a collision-limit estimate on r2SCAN-D4//PBE0-D3(BJ) run on gas-phase reaction [Ag(OMe)]2 → 2 Ag(OMe) (remark: not checked against measurements) finished: log10 k_∞ (s⁻¹), upper bound, 200 °C = -0.1, log10 k_∞ (s⁻¹), upper bound, 300 °C = 3.1, log10 k_∞ (s⁻¹), upper bound, 400 °C = 5.3
a collision-limit estimate on r2SCAN-D4//PBE0-D3(BJ) run on gas-phase reaction BCl2(NiPr2) → BCl2 + NiPr2 (remark: not checked against measurements) finished: log10 k_∞ (s⁻¹), upper bound, 200 °C = -30.8, log10 k_∞ (s⁻¹), upper bound, 300 °C = -21.9, log10 k_∞ (s⁻¹), upper bound, 400 °C = -15.6
a collision-limit estimate on ωB97M(2)//PBE0-D3(BJ) run on gas-phase reaction RhCp(vtms)(CO) → RhCp(vtms) + CO, vtms: vinyltrimethylsilane (remark: not checked against measurements) finished: log10 k_∞ (s⁻¹), upper bound, 200 °C = -0.8, log10 k_∞ (s⁻¹), upper bound, 300 °C = 2.5, log10 k_∞ (s⁻¹), upper bound, 400 °C = 4.7
a collision-limit estimate on PBE0-D3(BJ) run on gas-phase reaction SiF3(OMe) → SiF2(OMe) + F (remark: not checked against measurements) finished: log10 k_∞ (s⁻¹), upper bound, 200 °C = -54.4, log10 k_∞ (s⁻¹), upper bound, 300 °C = -41.8, log10 k_∞ (s⁻¹), upper bound, 400 °C = -32.9
a collision-limit estimate on ωB97M-V//PBE0-D3(BJ) run on the gas-phase reaction BMe2(NEt2) → BMe2 + NEt2 (remark: not checked against measurements) finished: log10 k_∞ (s⁻¹), upper bound, 200 °C = -36.6, log10 k_∞ (s⁻¹), upper bound, 300 °C = -26.7, log10 k_∞ (s⁻¹), upper bound, 400 °C = -19.7
a collision-limit estimate on CCSD(T)//PBE0-D3(BJ) run on gas-phase reaction ZrCp2(OMe)2 → ZrCp2(OMe) + OMe (remark: not checked against measurements) finished: log10 k_∞ (s⁻¹), upper bound, 200 °C = -24.7, log10 k_∞ (s⁻¹), upper bound, 300 °C = -17.1, log10 k_∞ (s⁻¹), upper bound, 400 °C = -11.7
a collision-limit estimate on CCSD(T)//PBE0-D3(BJ) run on the gas-phase reaction YBr2 → YBr + Br (remark: not checked against measurements) finished: log10 k_∞ (s⁻¹), upper bound, 200 °C = -29.6, log10 k_∞ (s⁻¹), upper bound, 300 °C = -21.8, log10 k_∞ (s⁻¹), upper bound, 400 °C = -16.3
a collision-limit estimate on PBE0-D3(BJ) run on the gas-phase reaction BH2(SiH3) → BH(SiH3) + H (remark: not checked against measurements) finished: log10 k_∞ (s⁻¹), upper bound, 200 °C = -28.3, log10 k_∞ (s⁻¹), upper bound, 300 °C = -20.4, log10 k_∞ (s⁻¹), upper bound, 400 °C = -14.8
a collision-limit estimate on ωB97M(2)//PBE0-D3(BJ) run on gas-phase reaction SnCl4(NMe3) → SnCl4 + NMe3 (remark: not checked against measurements) finished: log10 k_∞ (s⁻¹), upper bound, 200 °C = 10.1, log10 k_∞ (s⁻¹), upper bound, 300 °C = 11.6, log10 k_∞ (s⁻¹), upper bound, 400 °C = 12.6
a collision-limit estimate on ωB97M-V//PBE0-D3(BJ) run on gas-phase reaction B(NH2)(NMe2)2 → B(NMe2)2 + NH2 (remark: not checked against measurements) finished: log10 k_∞ (s⁻¹), upper bound, 200 °C = -38.8, log10 k_∞ (s⁻¹), upper bound, 300 °C = -28.7, log10 k_∞ (s⁻¹), upper bound, 400 °C = -21.7
a collision-limit estimate on CCSD(T)//PBE0-D3(BJ) run on gas-phase reaction TiCp(OMe)3 → Ti(OMe)3 + Cp (remark: not checked against measurements) finished: log10 k_∞ (s⁻¹), upper bound, 200 °C = -11.6, log10 k_∞ (s⁻¹), upper bound, 300 °C = -5.7, log10 k_∞ (s⁻¹), upper bound, 400 °C = -1.6
a collision-limit estimate on r2SCAN-D4//PBE0-D3(BJ) run on gas-phase reaction SiH3(CF3) → SiH2(CF3) + H (remark: not checked against measurements) finished: log10 k_∞ (s⁻¹), upper bound, 200 °C = -23.6, log10 k_∞ (s⁻¹), upper bound, 300 °C = -16.5, log10 k_∞ (s⁻¹), upper bound, 400 °C = -11.4
a collision-limit estimate on PBE0-D3(BJ) run on gas-phase reaction WCl5(NH2Me) → WCl5 + MeNH2 (remark: not checked against measurements; spin-orbit coupling is treated only roughly) finished: log10 k_∞ (s⁻¹), upper bound, 200 °C = 4.1, log10 k_∞ (s⁻¹), upper bound, 300 °C = 6.6, log10 k_∞ (s⁻¹), upper bound, 400 °C = 8.2
a collision-limit estimate on PBE0-D3(BJ) run on gas-phase reaction Os(CO)5 → Os(CO)4 + CO (remark: not checked against measurements) finished: log10 k_∞ (s⁻¹), upper bound, 200 °C = -3.2, log10 k_∞ (s⁻¹), upper bound, 300 °C = 0.5, log10 k_∞ (s⁻¹), upper bound, 400 °C = 3.1
a collision-limit estimate on ωB97M-V//PBE0-D3(BJ) run on gas-phase reaction GaH2(OH) → GaH2 + OH (remark: not checked against measurements) finished: log10 k_∞ (s⁻¹), upper bound, 200 °C = -31.8, log10 k_∞ (s⁻¹), upper bound, 300 °C = -23.2, log10 k_∞ (s⁻¹), upper bound, 400 °C = -17.2
a collision-limit estimate on ωB97M(2)//PBE0-D3(BJ) run on gas-phase reaction IrF2 → IrF + F (remark: not checked against measurements; spin-orbit coupling is treated only roughly) finished: log10 k_∞ (s⁻¹), upper bound, 200 °C = -37.8, log10 k_∞ (s⁻¹), upper bound, 300 °C = -28.3, log10 k_∞ (s⁻¹), upper bound, 400 °C = -21.6